DFT results

Calculations on an In atom (bonded to 7 O; 2.36 Å from the defect) at interstitial H (charge -1; as a hydroxyl; nearest metals In at 2.1 Å, In at 2.4 Å, In at 2.4 Å, In at 2.7 Å and In at 2.8 Å) in amorphous indium gallium oxide with an atomic In:Ga ratio of 2:1 with r²SCAN (remark: such values missed their lab check, which had only other elements; a learned potential made the glass; the structure isn't a minimum in HSE06; it may ionize in a larger cell; metals trap two of the electrons, and in HSE06 such forms are almost never as stable as charge +1; the sign means little, as η is near 1) yield a quadrupole coupling C_Q of ¹¹⁵In of -149 MHz and a field-gradient asymmetry η of 0.94.
With LAK on r2SCAN geometries, we obtain for an In atom (bonded to 5 O; 2.96 Å from the defect) at interstitial H (charge -1; as a hydroxyl; nearest metals Zn at 2.4 Å, In at 2.5 Å, Zn at 2.8 Å, Zn at 2.8 Å and Zn at 2.9 Å) in amorphous indium zinc oxide with an atomic In:Zn ratio of 2:1 (remark: such values missed their lab check, which had only other elements; a learned potential made the glass; it may ionize in a larger cell; metals trap two of the electrons, and in HSE06 such forms are almost never as stable as charge +1; includes a lasting rearrangement of the glass) a quadrupole coupling C_Q of ¹¹⁵In of -126 MHz.
With HSE06 on r2SCAN geometries, we obtain for an In atom (bonded to 6 O at 2.07 to 2.42 Å) in amorphous indium zinc oxide with an atomic In:Zn ratio of 5:1 (undefected host, quenched structure no. 3) (remark: such values missed their lab check, which had only other elements; a learned potential made the glass) a quadrupole coupling C_Q of ¹¹⁵In of 152 MHz.
With HSE06 on r2SCAN geometries, we obtain for an In atom (neighbours O at 1.99, 2.09, 2.12 and 2.49 Å; H at 1.77 Å; nearest metal Zn at 2.94 Å; 1.77 Å from the defect) at an O vacancy holding one H (charge +1; as H on metal; the missing O was bonded to 2 In and 2 Zn; nearest metals In at 1.8 Å, In at 2.1 Å, Zn at 2.4 Å, Zn at 2.7 Å and Zn at 2.9 Å) in In-Ga-Zn oxide (amorphous, 5:1:6 metal atomic ratio) (remark: such values missed their lab check, which had only other elements; a learned potential made the glass; includes a lasting rearrangement of the glass; the sign means little, as η is near 1) a quadrupole coupling C_Q of ¹¹⁵In of -344 MHz and a field-gradient asymmetry η of 0.90.
Calculations on an In atom (bonded to 5 O; to 6 O without the defect; 3.99 Å from the defect) at interstitial H (charge -1; as H on metal; nearest metals In at 1.8 Å, Zn at 2.1 Å, Ga at 2.7 Å, Zn at 3.1 Å and Ga at 3.5 Å) in In-Ga-Zn oxide (amorphous, 3:2:1 metal atomic ratio) with r²SCAN (remark: such values missed their lab check, which had only other elements; a learned potential made the glass; usually not the lowest form at this charge) yield a quadrupole coupling C_Q of ¹¹⁵In of 217 MHz and a field-gradient asymmetry η of 0.38.
Calculations on an In atom (bonded to 6 O at 2.08 to 2.37 Å) in amorphous In-Ga-Zn oxide (In:Ga:Zn = 2:3:1) (defect-free, quenched sample 6) with r²SCAN (remark: such values missed their lab check, which had only other elements; a learned potential made the glass) yield a quadrupole coupling C_Q of ¹¹⁵In of -180 MHz and a field-gradient asymmetry η of 0.53.
With r²SCAN, we obtain for an In atom (bonded to 5 O; to 6 O without the defect; 2.66 Å from the defect) at interstitial H (charge +1; as a hydroxyl; nearest metals In at 2.7 Å, In at 2.7 Å, In at 2.9 Å, Zn at 3.1 Å and In at 3.1 Å) in amorphous In-Ga-Zn oxide (In:Ga:Zn = 10:1:1) (remark: such values missed their lab check, which had only other elements; a learned potential made the glass) a quadrupole coupling C_Q of ¹¹⁵In of 238 MHz and a field-gradient asymmetry η of 0.19.
Calculations on an In atom (bonded to 6 O at 2.14 to 2.24 Å) in In₂O₃ in the amorphous phase (undefected host, quenched structure no. 7) with HSE06 on r2SCAN geometries (remark: such values missed their lab check, which had only other elements; a learned potential made the glass) yield a quadrupole coupling C_Q of ¹¹⁵In of 125 MHz.
With LAK on r2SCAN geometries, we obtain for an In atom (bonded to 5 O; 2.69 Å from the defect) at interstitial H (charge +1; as a hydroxyl; nearest metals Ga at 2.4 Å, In at 2.6 Å, In at 2.7 Å, In at 3.4 Å and In at 3.6 Å) in amorphous indium gallium oxide with an atomic In:Ga ratio of 3:1 (remark: such values missed their lab check, which had only other elements; a learned potential made the glass; the sign means little, as η is near 1) a quadrupole coupling C_Q of ¹¹⁵In of 169 MHz.
With HSE06 on r2SCAN geometries, we obtain for an In atom (bonded to 6 O and 1 H; to 6 O without the defect; 2.07 Å from the defect) at an O vacancy holding two H (charge 0; as two H on metals; the missing O was bonded to 2 In and 2 Zn; nearest metals Zn at 2.0 Å, In at 2.1 Å, Zn at 2.5 Å, In at 2.7 Å and In at 3.4 Å) in amorphous indium zinc oxide with an atomic In:Zn ratio of 1:1 (remark: such values missed their lab check, which had only other elements; a learned potential made the glass; the structure isn't a minimum in HSE06) a quadrupole coupling C_Q of ¹¹⁵In of -243 MHz.